Computed values

When hexagonal TiB2 (at 600 K) is calculated with r²SCAN (remark: metallic, and in good metals electrons carry most of the heat; by r2SCAN, their part is 110 W/(m K) at 300 K; the lattice part leaves out scattering by electrons, so may be too high), the κph is 57 W/m-K, the monoisotopic lattice thermal conductivity is 64 W/m-K, the κph with boundary scattering for 100 nm grains is 29 W/m-K, the lattice heat diffusivity is 14 mm²/s, the heat capacity at constant volume (Cv) is 4.15 MJ/(m³ K) and the heat-capacity-weighted anharmonic phonon linewidth as a percentage of frequency is 0.93. We ran HSE06 + SOC on conduction electrons in B2 RuSi and found that its Seebeck coefficient S at T = 900 K and doping concentration 1e+18 cm⁻³ is -14 μV K⁻¹, its Seebeck coefficient S at T = 900 K and doping concentration 1e+19 cm⁻³ is -14 μV K⁻¹, its Seebeck coefficient S at T = 900 K and doping concentration 1e+20 cm⁻³ is -14 μV K⁻¹ and its Seebeck coefficient S at T = 900 K and doping concentration 1e+21 cm⁻³ is -8 μV K⁻¹. When Pb2BiAuTe2S3 (Pmmn) (at 300 K) is calculated with r²SCAN+rVV10, the median mean free path (MFP) of heat-conducting phonons is 5.9 nm, the median velocity of the phonons responsible for heat conduction is 1.5 km/s and the median heat-carrier lifetime is 4.6 ps. We ran HSE06 + SOC on holes in Hf1 S5 Sr2 Zn1 (Cmc21) and found that its Seebeck coefficient S at T = 900 K and doping concentration 1e+18 cm⁻³ is 686 μV K⁻¹, its Seebeck coefficient S at T = 900 K and doping concentration 1e+19 cm⁻³ is 489 μV K⁻¹, its Seebeck coefficient S at T = 900 K and doping concentration 1e+20 cm⁻³ is 296 μV K⁻¹ and its Seebeck coefficient S at T = 900 K and doping concentration 1e+21 cm⁻³ is 130 μV K⁻¹. When O5 Sr3 Ti1 (I4/mcm) is calculated with r²SCAN (remark: has imaginary modes; without LO-TO splitting), the maximum zone-center phonon frequency (no LO-TO splitting) is 803 cm-1. When holes in Ba3 Hf1 O9 Sn2 (P-3m1) is calculated with HSE06 + SOC, the Seebeck coefficient S at T = 300 K and doping concentration 1e+18 cm⁻³ is 733 μV K⁻¹, the Seebeck coefficient S at T = 300 K and doping concentration 1e+19 cm⁻³ is 535 μV K⁻¹, the Seebeck coefficient S at T = 300 K and doping concentration 1e+20 cm⁻³ is 338 μV K⁻¹ and the Seebeck coefficient S at T = 300 K and doping concentration 1e+21 cm⁻³ is 149 μV K⁻¹. We ran r²SCAN+U and HSE06 on K11LiMn4O16 (I-42m) (remark: has imaginary modes) and found that its high-frequency dielectric constant is 2.76, its n is 1.66, its birefringence is 0.002, its normal-incidence reflectance below the band gap is 0.062, its electronic polarizability volume is 47.0 Å³ per formula unit and its max. polar LO freq. is 857 cm-1. When Ga2Al4O9 (P-3c1) is calculated with r²SCAN, the Ga phonon band center is 247 cm-1, the Al phonon band center is 427 cm-1 and the O phonon band center is 525 cm-1.